Computed values

formula	case	functional	remark	result
bare tungsten(110)	reaction [C3H8N]* + HfCl4 → Cl* + [C3H8N]HfCl3* at a full inhibitor layer of trimethylamine (bound by NMe3 → C3H8N* + ½ H2; 3.4 per nm²), 1.48 nm² supercell, gas pressure 10 Pa	transition-state theory on r²SCAN+rVV10	not checked against measurements; includes a rearrangement of the surface; the top may be a constrained point on the way into the layer; with estimated vibrations	log10 of the prefactor of the reaction from the adsorbed state in s⁻¹ (250 °C) 11.3
clean (100) surface of TiN	reaction Hf(OtBu)4 → Hf(OtBu)3* + OtBu* (Hf(OtBu)4 = tetrakis(tert-butoxo)hafnium), 1.78 nm² supercell, gas pressure 10 Pa	transition-state theory on rev-vdW-DF2//r²SCAN+rVV10	this method missed its lab check on sticking probabilities; crowded by its periodic images	Arrhenius activation energy of the reaction from the adsorbed state (250 °C) 1.72 eV; log10 of the rate constant of the reaction from the adsorbed state in s⁻¹ (250 °C) -2.1; log10 of the reverse rate constant in s⁻¹ (250 °C) 4.5; log10 of the forward rate per site in s⁻¹, ignoring the reverse reaction (250 °C) -2.1
bare copper(110)	reaction MoCl5 → MoCl5* (between the inhibitors) at a full inhibitor layer of butanethiol (bound by BuSH → C4H9S* + ½ H2; 5.6 per nm²), less one molecule per cell,, supercell area of 1.08 nm²	r²SCAN+rVV10	not checked against measurements; the inhibitors move aside, over an unknown barrier	reaction energy (from the separated reactants to the adsorbed products) -3.19 eV
amorphous HfO2 with 6.7 OH per nm²	reaction O-H* + HfCp(OMe)3 → O-Hf(C5H5)(OMe)2* + MeOH (HfCp(OMe)3 = (cyclopentadienyl)trimethoxohafnium) at a full inhibitor layer of acetic acid (bound by AcOH + OH* → C2H3O2* + H2O; 6.7 per nm²), less one molecule per cell,, 1.19 nm² cell	r²SCAN+rVV10	a spectator ligand has slipped on or left its metal; an unconfirmed saddle; one patch of a glass that a learned potential made; other bonds change too	Bader charge of the reacting H atom at the transition state 0.64 e; Bader charge of the reacting Hf atom at the transition state 2.65 e
bare Ru(0001)	reaction [C4H9S]* + SiH2(NEt2)2 → NEt2* + [C4H9S]SiH2(NEt2) (SiH2(NEt2)2 = bis(diethylamino)silane) at a full inhibitor layer of butanethiol (bound by BuSH → C4H9S* + ½ H2; 5.7 per nm²), less one molecule per cell,, 1.57 nm² cell	rev-vdW-DF2//r²SCAN+rVV10	not checked against measurements; from a constrained structure, not a true saddle	transition-state energy (relative to the separated reactants) 3.03 eV; activation barrier (from the adsorbed state) 3.62 eV
a-SiO<sub>2</sub> (4.1 OH/nm²)	reaction O-[C3H9Si]* + AlHMe2 → O-AlHMe* + [C3H9Si]Me (AlHMe2 = hydridodimethylaluminium) at a full inhibitor layer of (dimethylamino)trimethylsilane (bound by SiMe3(NMe2) + H* → SiC3H9* + C2H7N; 2.8 per nm²), less one molecule per cell,, 1.45 nm² supercell, gas pressure 10 Pa	transition-state theory on optB88-vdW//r²SCAN+rVV10	not checked against measurements; one patch of a glass that a learned potential made; the slab has a lower form; with estimated vibrations	log10 of the rate constant of the reaction from the adsorbed state in s⁻¹ (250 °C) -3.2
amorphous Si<sub>3</sub>N<sub>4</sub> surface with 4.3 NH<sub>2</sub> nm⁻² and 4.3 NH nm⁻²	tricarbonyl(trimethylenemethane)ruthenium adsorbed on a full inhibitor layer of pivalic acid (bound by tBuCOOH + NH2* → C5H9O2* + NH3; 3.4 per nm²), supercell area of 1.16 nm²	HSE06-D3(BJ)//r²SCAN+rVV10	not checked against measurements; one patch of a glass that a learned potential made; the slab has a lower form	molecular adsorption energy (negative if bound) -0.44 eV
Si0.5Ge0.5(100)-(2×1), with one Cl on each dimer atom	reaction Cl* + Si3H8 → H* + SiH(SiH3)2Cl, 1.22 nm² cell	r²SCAN+rVV10	one random arrangement of the alloy	Si-Cl distance at the transition state (a bond that the reaction forms) 2.66 Å; H-Ge distance at the transition state (a bond that the reaction forms) 1.64 Å; Si-H distance at the transition state (a bond that the reaction breaks) 1.68 Å; Cl-Ge distance at the transition state (a bond that the reaction breaks) 3.05 Å; lower bound on the transition state's imaginary frequency 150 cm-1; zero-point correction to the transition-state energy (relative to the separated reactants) 0.03 eV
distorted cubic TaN(100), bare	reaction Ru(EtCp)(NC4H4) → Ru(EtCp)* + NC4H4* (Ru(EtCp)(NC4H4) = (ethylcyclopentadienyl)(pyrrolyl)ruthenium), 1.54 nm² supercell, gas pressure 10 Pa	transition-state theory on r²SCAN+rVV10	this method missed its lab check on sticking probabilities; a higher saddle may lie on the way; a structure isn't fully relaxed; the adsorbed molecule has a nearly broken bond; the ideal slab's distortion is peculiar to this cell	Arrhenius activation energy of the reaction from the adsorbed state (250 °C) 0.32 eV; log10 of the prefactor of the reaction from the adsorbed state in s⁻¹ (250 °C) 12.9; log10 of the rate constant of the reaction from the adsorbed state in s⁻¹ (250 °C) 9.8; log10 of the forward rate per site in s⁻¹, ignoring the reverse reaction (250 °C) 4.2
amorphous Al2O3 with 7.2 OH per nm²	reaction O-[C4H12NSi]* + MoO2(acac)2 → O-MoO(acac)2(O[C4H12NSi])* (MoO2(acac)2 = bis(acetylacetonato)dioxomolybdenum) at a full inhibitor layer of bis(dimethylamino)dimethylsilane (bound by SiMe2(NMe2)2 + H* → SiC4H12N* + C2H7N; 1.8 per nm²), less one molecule per cell,, 1.11 nm² cell	rev-vdW-DF2//r²SCAN+rVV10	not checked against measurements; one patch of a glass that a learned potential made; the slab has a lower form	reaction energy (from the separated reactants to the adsorbed products) -0.83 eV
Si(100)-(2×1):Cl with one Cl per dimer atom	Si3H8 adsorbed, supercell area of 1.18 nm²	HSE06-D3(BJ)//r²SCAN+rVV10	not checked against measurements	molecular adsorption energy (negative if bound) -0.41 eV
Co(0001), with a full layer of H in fcc hollows	reaction Ru(EtCp)2 → Ru(EtCp)* + EtCp* (Ru(EtCp)2 = bis(ethylcyclopentadienyl)ruthenium), 0.84 nm² cell	RPBE//r²SCAN+rVV10	r2SCAN+rVV10 missed its lab check on barriers; a higher saddle may lie on the way; an unconfirmed saddle	transition-state energy (relative to the separated reactants) 3.41 eV